Calculated properties

Q: What does r²SCAN give for osmium diffusion via vacancies in trigonal ditungsten carbide [P3̄1m, #162] (occupying the W lattice site, associated with a missing W atom)?
A: The Bader charge of Os (in the lowest state) is -0.01 e, the magnetic moment of Os (in the lowest state) is 0 μB, the relaxation volume (in the lowest state) is -5.0 Å³ and the shortest Os-C distance (in the lowest state) is 2.05 Å.

Q: What does r²SCAN give for osmium diffusion via vacancies in cubic rhodium aluminide [Pm3̄m, #221] (Os substituting for Al together with an Al vacancy as the initial state, whose lowest-energy solute-vacancy complex places Os on an Rh site)?
A: The Bader charge of Os (in the lowest state) is -2.24 e, the magnetic moment of Os (in the lowest state) is 0 μB, the relaxation volume (in the lowest state) is -3.3 Å³, the shortest Os-Al distance (in the lowest state) is 2.54 Å and the shortest Os-Rh distance (in the lowest state) is 2.56 Å.

Task: estimate the r²SCAN result for an additional atom of osmium in hexagonal palladium silicide [P6̄2m, #189] (having replaced one Pd by kick-out, that Pd pushed off its site).
Answer: Bader charge of Os -1.12 e, magnetic moment of Os 0 μB, relaxation volume 18.2 Å³, shortest Os-Si distance 2.36 Å and shortest Os-Pd distance 2.90 Å

Q: What does r²SCAN give for Os migration by the interstitial mechanism in VN [P-6m2]?
A: The Bader charge of Os (at the transition state) is 0.35 e, the magnetic moment of Os (at the transition state) is 0 μB, the relaxation volume (at the transition state) is 26.5 Å³, the shortest Os-N distance (at the transition state) is 1.82 Å and the shortest Os-V distance (at the transition state) is 2.09 Å.